Computed values

Ba2LaBiO6 (C2/m), self-trapped hole
functional: r²SCAN
self-trapping energy: 0.56 eV
trap level above the valence band edge: 1.76 eV
lattice distortion energy: 1.20 eV

cubic Ga3AlSb4 (P-43m, #215), small hole polaron
functional: r2SCAN+rVV10
remark: no self-trapped carrier was found
self-trapping energy: 0.00 eV

tetragonal cadmium oxyorthosilicate (Cd3SiO5) (P4/nmm, #129), small hole polaron
functional: r²SCAN
self-trapping energy: 0.40 eV
trap level above the valence band edge: 1.26 eV
lattice distortion energy: 0.86 eV
hopping barrier: 0.07 eV

tetragonal Cd5OS4 (I-4m2, #119), electron self-trapping
functional: r²SCAN
remark: no self-trapped carrier was found
self-trapping energy: 0.00 eV

monoclinic Nb2SiTe4 (P21/c, #14), small hole polaron
functional: r2SCAN+rVV10
remark: no self-trapped carrier was found
self-trapping energy: 0.00 eV

pyrite-type magnesium dioxide, small hole polaron
functional: r²SCAN
self-trapping energy: 1.03 eV
trap level above the valence band edge: 2.62 eV
lattice distortion energy: 1.59 eV
hopping barrier: 0.44 eV

rhombohedral CaMgSe2 (R-3m, #166), small hole polaron
functional: r²SCAN
remark: no self-trapped carrier was found
self-trapping energy: 0.00 eV

monoclinic Cs2Rb3Br5 (C2/m, #12), small hole polaron
functional: r2SCAN+rVV10
self-trapping energy: 0.93 eV
trap level above the valence band edge: 2.49 eV
lattice distortion energy: 1.56 eV